DFT results

gas-phase dissociation HfF(NMe2)3 → Hf(NMe2)3 + F
functional: ωB97M-V//ωB97X-D3(BJ)
remark: not checked against measurements
dissociation energy at 0 K: 7.14 eV

homolytic cleavage of the Ga–Br bond in gaseous GaBr
functional: PBE0-D3(BJ)//ωB97X-D3(BJ)
remark: not checked against measurements
dissociation energy at 0 K: 4.17 eV

unimolecular decomposition of SeOCl(g) to SeCl(g) and O(g)
functional: B2GP-PLYP-D3(BJ)//ωB97X-D3(BJ)
remark: not checked against measurements
dissociation energy at 0 K: 3.88 eV

gas-phase dissociation TiCpBr2 → TiCpBr + Br
functional: PBE0-D3(BJ)//ωB97X-D3(BJ)
remark: not checked against measurements
dissociation energy at 0 K: 3.74 eV

gas-phase dissociation SeH(OEt) → SeH + OEt
functional: PBE0-D3(BJ)//ωB97X-D3(BJ)
remark: not checked against measurements; a structure keeps a stray imaginary mode
dissociation energy at 0 K: 2.01 eV

the gas-phase dissociation n-C3F7OCH3 → C2F5 + CH3OCF2, parent molecule: heptafluoropropyl methyl ether
functional: PBE0-D3(BJ)//ωB97X-D3(BJ)
remark: not checked against measurements
dissociation energy at 0 K: 3.64 eV

gas-phase dissociation SiMeCl3 → SiCl3 + CH3
functional: B2GP-PLYP-D3(BJ)//ωB97X-D3(BJ)
remark: not checked against measurements
dissociation energy at 0 K: 3.93 eV

the gas-phase dissociation allyl → CH2CHCH + H, parent molecule: allyl radical
functional: ωB97M-V//ωB97X-D3(BJ)
remark: not checked against measurements
dissociation energy at 0 K: 4.66 eV

gas-phase dissociation GaMe2(GeH3) → GaMe(GeH3) + CH3
functional: PBE0-D3(BJ)//ωB97X-D3(BJ)
remark: not checked against measurements
dissociation energy at 0 K: 3.04 eV

gas-phase dissociation ZrF4(thf) → ZrF3(thf) + F, thf: tetrahydrofuran
functional: ωB97M-V//ωB97X-D3(BJ)
remark: not checked against measurements
dissociation energy at 0 K: 6.77 eV

gas-phase dissociation tBuCHO → (CH3)2CCHO + CH3, parent molecule: 2,2-dimethylpropanal
functional: PBE0-D3(BJ)//ωB97X-D3(BJ)
remark: not checked against measurements
dissociation energy at 0 K: 2.96 eV

the gas-phase dissociation TeMe(NCO) → TeMe + NCO
functional: ωB97M-V//ωB97X-D3(BJ)
remark: not checked against measurements
dissociation energy at 0 K: 2.51 eV

the gas-phase dissociation IrCp(CO)(SMe2) → IrCp(SMe2) + CO
functional: PBE0-D3(BJ)//ωB97X-D3(BJ)
remark: not checked against measurements; a ground state's spin is unsure
dissociation energy at 0 K: 3.12 eV

gas-phase dissociation Co(C2Me2)(CO)(NO) → Co(C2Me2)(NO) + CO, C2Me2: 2-butyne
functional: r2SCAN-D4//ωB97X-D3(BJ)
remark: not checked against measurements
dissociation energy at 0 K: 2.06 eV

dissociation of gaseous RhH(PF3)4 into RhH(PF3)3 and PF3
functional: B2GP-PLYP-D3(BJ)//ωB97X-D3(BJ)
remark: not checked against measurements
dissociation energy at 0 K: 1.53 eV

gas-phase dissociation TiCp2Cl → TiCp2 + Cl
functional: PBE0-D3(BJ)//ωB97X-D3(BJ)
remark: not checked against measurements
dissociation energy at 0 K: 4.28 eV

unimolecular decomposition of TeOF(g) to TeO(g) and F(g)
functional: B2GP-PLYP-D3(BJ)//ωB97X-D3(BJ)
remark: not checked against measurements
dissociation energy at 0 K: 3.57 eV

gas-phase dissociation Si(OMe)2 → Si(OMe) + OCH3
functional: r2SCAN-D4//ωB97X-D3(BJ)
remark: not checked against measurements
dissociation energy at 0 K: 4.52 eV

gas-phase dissociation MoMeCl2 → MoCl2 + CH3
functional: PBE0-D3(BJ)//ωB97X-D3(BJ)
remark: not checked against measurements
dissociation energy at 0 K: 2.45 eV

dissociation of gaseous GeH2(CO) into GeH2 and CO
functional: r2SCAN-D4//ωB97X-D3(BJ)
remark: not checked against measurements
dissociation energy at 0 K: 1.05 eV

gas-phase dissociation SbMe2(NCO) → SbMe(NCO) + CH3
functional: PBE0-D3(BJ)//ωB97X-D3(BJ)
remark: not checked against measurements
dissociation energy at 0 K: 2.47 eV

the gas-phase dissociation WCl4Br → WCl3Br + Cl
functional: ωB97M-V//ωB97X-D3(BJ)
remark: not checked against measurements
dissociation energy at 0 K: 2.63 eV

unimolecular decomposition of GeH2(CF3)(g) to GeH(CF3)(g) and H(g)
functional: B2GP-PLYP-D3(BJ)//ωB97X-D3(BJ)
remark: not checked against measurements
dissociation energy at 0 K: 2.27 eV

unimolecular decomposition of TaCl3Br(g) to TaCl3(g) and Br(g)
functional: PBE0-D3(BJ)//ωB97X-D3(BJ)
remark: not checked against measurements; a ground state's spin is unsure
dissociation energy at 0 K: 3.77 eV